Task: estimate the r2SCAN result for the (113) surface of RuIr2Ga4Sn (space group P-4n2).
Answer: surface energy 1.57 J/m^2

Task: estimate the r2SCAN+rVV10 result for WMoO6 (space group #174).
Answer: K_0 47 GPa

Q: What does r2SCAN give for the Na5Ta12N20(001) surface (space group #12)?
A: The surface energy is 0.79 J/m^2.

Task: estimate the r2SCAN+rVV10 result for Sc2Te3 (space group #167).
Answer: K_0 54 GPa

Task: estimate the r2SCAN+rVV10 result for the La2YMgSiN5(100) surface (space group #2) (remark: about 0.6 eV more on a face of like energy).
Answer: ionization potential (semilocal DFT) 2.83 eV and semi-local DFT electron affinity (EA) 2.27 eV

Q: What does r2SCAN give for Cu5Si (space group #4)?
A: The ΔH_f is -0.07 eV atom⁻¹.

Q: What does r2SCAN give for a neutral K vacancy in KSn2Ge3 (space group Cmcm)?
A: The neutral vacancy formation energy E_f for the lowest-electronegativity element is 1.15 eV and the ΔM_tot per vacancy is 0.00 μB.

Task: estimate the r2SCAN result for MgCr4Pd5Pt2 (space group #123).
Answer: calculated band gap 0.00 eV